{"compound": "SrHfNb2O8", "space_group": "P-3m1, #164", "method": "PET-OMat-S (machine-learned potential)", "elastic stiffness constant C44 [GPa]": 21.15, "VRH Poisson's ratio": 0.340, "longitudinal acoustic velocity (polycrystalline average) [km/s]": 4.736, "transverse sound velocity vt of the polycrystalline aggregate [km/s]": 2.335, "Debye temperature derived from elastic moduli [K]": 300.3}
{"compound": "TaSe4", "space_group": "P4/mcc, #124", "method": "r2SCAN", "elastic stiffness constant C44 [GPa]": 29.17, "VRH Poisson's ratio": 0.225, "longitudinal acoustic velocity (polycrystalline average) [km/s]": 3.912, "transverse sound velocity vt of the polycrystalline aggregate [km/s]": 2.330, "Debye temperature derived from elastic moduli [K]": 270.6}
{"compound": "YVB4", "space_group": "P6/mmm", "method": "PET-OMat-S (machine-learned potential)", "elastic stiffness constant C44 [GPa]": 210.6, "VRH Poisson's ratio": 0.121, "longitudinal acoustic velocity (polycrystalline average) [km/s]": 9.380, "transverse sound velocity vt of the polycrystalline aggregate [km/s]": 6.160, "Debye temperature derived from elastic moduli [K]": 941.8}
{"compound": "Ga3AlAs2Bi2", "space_group": "P3m1", "method": "PBEsol", "elastic stiffness constant C44 [GPa]": 21.80, "VRH Poisson's ratio": 0.292, "longitudinal acoustic velocity (polycrystalline average) [km/s]": 3.724, "transverse sound velocity vt of the polycrystalline aggregate [km/s]": 2.018, "Debye temperature derived from elastic moduli [K]": 223.6}
{"compound": "Ag8SF6", "space_group": "R-3, #148", "method": "PBEsol", "elastic stiffness constant C44 [GPa]": 11.97, "VRH Poisson's ratio": 0.448, "longitudinal acoustic velocity (polycrystalline average) [km/s]": 3.443, "transverse sound velocity vt of the polycrystalline aggregate [km/s]": 1.061, "Debye temperature derived from elastic moduli [K]": 144.2}
{"compound": "RuCuGaAl", "space_group": "F-43m, #216", "method": "HSE06", "elastic stiffness constant C44 [GPa]": 99.93, "VRH Poisson's ratio": 0.396}
{"compound": "ScZrCdZn", "space_group": "P4mm", "method": "MACE-MPA-0 (machine-learned potential)", "elastic stiffness constant C44 [GPa]": 65.73, "VRH Poisson's ratio": 0.315, "longitudinal acoustic velocity (polycrystalline average) [km/s]": 4.208, "transverse sound velocity vt of the polycrystalline aggregate [km/s]": 2.189, "Debye temperature derived from elastic moduli [K]": 267.5}
{"compound": "In2Ga2Al3Sb7", "space_group": "R3m, #160", "method": "PET-OMat-S (machine-learned potential)", "elastic stiffness constant C44 [GPa]": 20.72, "VRH Poisson's ratio": 0.269, "hardness (Vickers, empirical estimate) [GPa]": 3.495, "longitudinal acoustic velocity (polycrystalline average) [km/s]": 3.894, "transverse sound velocity vt of the polycrystalline aggregate [km/s]": 2.187, "Debye temperature derived from elastic moduli [K]": 228.4}
{"compound": "CdInSbSe", "space_group": "R3m", "method": "r2SCAN", "elastic stiffness constant C44 [GPa]": 16.74, "VRH Poisson's ratio": 0.315, "longitudinal acoustic velocity (polycrystalline average) [km/s]": 3.609, "transverse sound velocity vt of the polycrystalline aggregate [km/s]": 1.874, "Debye temperature derived from elastic moduli [K]": 196.2}
{"compound": "CdMg6S7", "space_group": "R3m, #160", "method": "PET-MAD-S 1.6+D3(BJ) (machine-learned potential)", "elastic stiffness constant C44 [GPa]": 17.23, "VRH Poisson's ratio": 0.353, "longitudinal acoustic velocity (polycrystalline average) [km/s]": 5.843, "transverse sound velocity vt of the polycrystalline aggregate [km/s]": 2.785, "Debye temperature derived from elastic moduli [K]": 329.3}
{"compound": "AgGa2PTe2", "space_group": "I-4m2, #119", "method": "PBEsol", "elastic stiffness constant C44 [GPa]": 24.86, "VRH Poisson's ratio": 0.336, "longitudinal acoustic velocity (polycrystalline average) [km/s]": 3.917, "transverse sound velocity vt of the polycrystalline aggregate [km/s]": 1.947, "Debye temperature derived from elastic moduli [K]": 218.8}
{"compound": "Al2SnS", "space_group": "I-42d", "method": "PET-MAD-S 1.6 (machine-learned potential)", "elastic stiffness constant C44 [GPa]": 32.16, "VRH Poisson's ratio": 0.284, "longitudinal acoustic velocity (polycrystalline average) [km/s]": 4.863, "transverse sound velocity vt of the polycrystalline aggregate [km/s]": 2.672, "Debye temperature derived from elastic moduli [K]": 304.8}
{"compound": "MnTl12", "space_group": "Im-3, #204", "method": "r2SCAN", "elastic stiffness constant C44 [GPa]": 4.51, "max. atomic spin moment ms [Bohr magnetons]": 4.651, "VRH Poisson's ratio": 0.425, "longitudinal acoustic velocity (polycrystalline average) [km/s]": 1.870, "transverse sound velocity vt of the polycrystalline aggregate [km/s]": 0.677, "Debye temperature derived from elastic moduli [K]": 74.43}
{"compound": "Ti2SnO6", "space_group": "P-31m, #162", "method": "MACE-MPA-0 (machine-learned potential)", "elastic stiffness constant C44 [GPa]": 107.2, "VRH Poisson's ratio": 0.282, "longitudinal acoustic velocity (polycrystalline average) [km/s]": 8.007, "transverse sound velocity vt of the polycrystalline aggregate [km/s]": 4.410, "Debye temperature derived from elastic moduli [K]": 654.6}
{"compound": "Na2CsNbO4", "space_group": "I-42m, #121", "method": "MACE-MPA-0 (machine-learned potential)", "elastic stiffness constant C44 [GPa]": 16.58, "VRH Poisson's ratio": 0.294, "longitudinal acoustic velocity (polycrystalline average) [km/s]": 3.915, "transverse sound velocity vt of the polycrystalline aggregate [km/s]": 2.113, "Debye temperature derived from elastic moduli [K]": 263.5}
{"compound": "MoCu2Al", "space_group": "P4mm", "method": "MACE-MPA-0 (machine-learned potential)", "elastic stiffness constant C44 [GPa]": 94.45, "VRH Poisson's ratio": 0.364, "longitudinal acoustic velocity (polycrystalline average) [km/s]": 5.540, "transverse sound velocity vt of the polycrystalline aggregate [km/s]": 2.562, "Debye temperature derived from elastic moduli [K]": 361.5}